crystal  case  method  remark  equilibrium defect charge state for E_F at the orthorhombic Hf₀.₅Zr₀.₅O₂ VBM [e]  thermodynamically stable charge state at E_F = E_CBM of orthorhombic Hf₀.₅Zr₀.₅O₂ [e]
interstitial H near the interface of orthorhombic Hf0.5Zr0.5O2(100) on amorphous Al2O3  0.9 Å into the orthorhombic Hf0.5Zr0.5O2 from interface 2, bonded to 1 O at charge +1, bonded to 1 Al + 1 Hf + 1 Zr at charge -1  HISS  one site in one model; shallow levels aren't counted  1  -1
O vacancy with 2 H atoms added near the interface between orthorhombic Hf₀.₅Zr₀.₅O₂(100) and amorphous SiO₂  located 5.9 Å inside the orthorhombic Hf₀.₅Zr₀.₅O₂ layer from interface 1  HISS  one site in one model; shallow levels aren't counted; the passivant doesn't stay bonded at the defect; a broken-symmetry spin state  4  -4